At the r2SCAN level, Sc2GaAl intermetallic [P4/mmm] shows an average Bader charge of Sc of 1.32 e, an average Bader charge of Ga of -1.41 e and an average Bader charge of Al of -1.24 e.
At the r2SCAN+rVV10 level, the cesium lead chloride CsPb3Cl7 [C2/m] shows an average Bader charge of Cs of 0.87 e, an average Bader charge of Pb of 1.34 e and an average Bader charge of Cl of -0.70 e.
According to r2SCAN+rVV10, C12H8F3N3O [P-1] has an average Bader charge of C of 0.50 e, an average Bader charge of H of 0.15 e, an average Bader charge of O of -1.21 e, an average Bader charge of N of -1.29 e and an average Bader charge of F of -0.68 e.
According to r2SCAN, Rh2Ir7Pt intermetallic [P-1] has an average Bader charge of Rh of 0.14 e, an average Bader charge of Ir of -0.02 e and an average Bader charge of Pt of -0.17 e.